C₃₀H₄₆ (P-1)
functional: r²SCAN+rVV10
closest C–H contact distance: 1.08 Å
first-neighbor distance r(C–C): 1.39 Å

BaAg2NpBr8 (P-1)
functional: r²SCAN+rVV10
magnetic moment on the neptunium atom: 2.98 Bohr magnetons

CrNiSi (P-62m)
functional: r2SCAN
magnitude of the Ni quadrupole coupling constant: 5.80 MHz
highest pure quadrupole resonance frequency of nickel: 3.24 MHz

Ti₂NbSe₄ (C2/m)
functional: r2SCAN
titanium 3d density of states at the Fermi energy per eV per titanium atom: 0.87
niobium 4d density of states at the Fermi energy per eV per niobium atom: 0.49
selenium 4p density of states at the Fermi energy per eV per selenium atom: 0.078

ScHf₃Zr₂ (P-62m)
functional: r2SCAN
R(450 nm): 56 %
R(550 nm): 58 %
R(633 nm): 57 %
R(650 nm): 57 %

Na₃Lu(CO₃)₃ (Ama2)
functional: HSE06
computed band gap Eg: 6.93 eV

LiPa₉O₂₀ (P-1)
functional: r2SCAN
atomic volume: 13.4 Å^3/atom

Pd₈Cu₂Si (C2/m)
functional: r2SCAN
real part of the dielectric function at 633 nm: -7.7
imaginary permittivity ε″ at 633 nm: 22

CsK₂CoO₂ (I4/mmm)
functional: r2SCAN
principal component of the electric field gradient at the oxygen site: 0.53 ×10²¹ V/m²
EFG asymmetry parameter η at the O site: 0.00
magnitude of the O quadrupole coupling constant: 0.329 MHz
highest pure quadrupole resonance frequency of oxygen: 0.099 MHz

La₁₁Pd₄Al₉ (Cmmm)
functional: r2SCAN
average QTAIM charge of La: 1.18 e
average QTAIM charge of Pd: -1.46 e
average QTAIM charge of Al: -0.80 e

Cu₃Al (R-3m)
functional: r2SCAN
magnitude of the Al quadrupole coupling constant: 0.927 MHz
highest pure quadrupole resonance frequency of aluminum: 0.278 MHz

Zr₄NiRu (I422)
functional: r2SCAN
imaginary part of the dielectric constant due to interband transitions at 0.5 eV: 88
imaginary part of the dielectric constant due to interband transitions at 0.75 eV: 66
imaginary part of the dielectric constant due to interband transitions at 1 eV: 51
imaginary part of the dielectric constant due to interband transitions at 1.25 eV: 40
imaginary part of the dielectric constant due to interband transitions at 1.5 eV: 30
imaginary part of the dielectric constant due to interband transitions at 2 eV: 25

InCrCl6 (C2)
functional: r²SCAN+U+rVV10
DOS effective mass m*_DOS (holes): 10 mₑ
Nv at room temperature: 8.4e+20 per cm³
energy separation to the next valence band of the same spin: 0.03 eV

Ca₃In (P6₃/mmc)
functional: r2SCAN
imaginary part of the dielectric constant due to interband transitions at 3 eV: 6.3
imaginary part of the dielectric constant due to interband transitions at 5 eV: 3.6

monoclinic BaCO₃
functional: r2SCAN
computed Eg^dir: 5.15 eV

Ni4CuZn (Cmmm)
functional: r2SCAN
first-neighbor distance r(Ni–Ni): 2.42 Å
closest Cu–Zn contact distance: 2.51 Å